Crystal; Method; Remark; Log10 of the rate of crossing the barrier through the sheet in s⁻¹ (from where it lands, 25 °C); Log10 of the prefactor for crossing the barrier through the sheet in s⁻¹ (from where it lands, 25 °C); Log10 of the rate of crossing the barrier through the sheet in s⁻¹ (from where it lands, 400 °C); Log10 of the prefactor for crossing the barrier through the sheet in s⁻¹ (from where it lands, 400 °C)
lone Cl atom on unsupported graphene having a 21.8° tilt boundary of pentagon-heptagon defects; transition-state theory on r2SCAN+rVV10; "not checked against measurements; bonds of the sheet break open; a lower site may be missing; the atom probably desorbs more easily than it passes; rough, by a factor of ten or more; no tunnelling"; -134.4; 11.0; -53.2; 11.2